Calculations on KAl$_2$GeAs (P3m1) with r²SCAN+rVV10 yield a mean atomic volume of 24.0 Å³ per atom.

Calculations on Al$_4$SiO$_8$ (P$\bar{4}$m2) with r2SCAN yield a mean atomic volume of 8.9 Å³ per atom.

Calculations on Cu$_2$ZnAl (P3m1) with PBEsol yield a mean atomic volume of 13.4 Å³ per atom.

With r²SCAN+rVV10, we obtain for NaCaTmS3 (Imm2) a mean atomic volume of 21.7 Å³ per atom.